First-principles data

Q: What does rev-vdW-DF2 give for the conversion of surface-bound Al(CH3)3 and MoO2Br2 into surface-bound Al(CH3)3Br and MoO2Br on Mo(110) (remark: this method puts whole depositions too far uphill; an adsorbate has partly split; a pose with a barely broken bond is lower)?
A: The energy change of the surface reaction, each species adsorbed on its own is 1.04 eV.

Q: What does ωB97M-V/SMD//B3LYP-D4 give for the third transition state for cleavage of the Ga–As bond in the GaAs cluster model Ga(OH)2(H2O)-AsH2 by HF2⁻ in aqueous solution (3 further explicit waters, etchant at 1 mol/L, a path on which the metal first binds the new group; at this point: Ga-As breaks) (remark: the vibrations don't confirm a saddle)?
A: The Wiberg index of the scissile Ga–As bond to the leaving group is 0.22, the IAO partial charge of the central Ga is 1.32 e and the partial charge on the leaving arsenic from intrinsic atomic orbital analysis is 0.20 e.

Task: estimate the r2SCAN + Landauer transport result for the Σ7 (321)[-111] symmetric tilt grain boundary in bcc Nb (remark: this method missed its lab check).
Answer: Sharvin-corrected specific resistance 0.631 fΩ m², average electron reflection coefficient 54.2 % and G/A (Landauer) 0.8601 ×10¹⁵ S/m²

Q: What does RPBE//rev-vdW-DF2 give for SiCl2I2(ads) → SiCl2I(ads) + I(ads) on Si-terminated NbSi2(10-12) (remark: not checked against measurements)?
A: The energy change of the surface reaction, each species adsorbed on its own is -1.28 eV.

Q: What does r2SCAN + SOC give for NaCl-type YSb (relaxed using the r2SCAN functional) (remark: without dispersion, so weakly bound layers or chains may lie too far apart)?
A: The product of bulk resistivity and electron mean free path, ρ₀λ, for constant mean free path is 76.7 ×10⁻¹⁶ Ω m².

Q: What does r2SCAN+rVV10 on rescaled r2SCAN geometries give for H trapped at a vacancy of Ti in Ti2N (space group P42/mnm) (H next to 3 Ti and 1 N) (remark: not checked against measurements)?
A: The binding energy Eb between the vacancy and the H interstitial (zero-point vibrations omitted, positive if binding is favourable) is 0.38 eV and the Eb(H–vacancy) for interstitial H (positive = bound, incl. r²SCAN ZPE) is 0.40 eV.

Q: What does B2GP-PLYP-D3(BJ)//ωB97X-D3(BJ) give for dissociative electron ionisation of an isolated CrO2F2 molecule into CrO2F⁺, atomic fluorine and 2 outgoing electrons (remark: not checked against measurements)?
A: The thermodynamic threshold (T = 0 K) is 14.99 eV.

Task: estimate the r2SCAN with semicore states result for an O atom (bonded to 2 In and 2 Zn at 1.89 to 2.21 Å) in amorphous In-Zn-O with In:Zn = 1:1 (undefected host, quenched structure no. 2) (remark: such values missed their lab check; a learned potential made the glass).
Answer: ¹⁷O NMR quadrupolar coupling parameter C_Q -2.08 MHz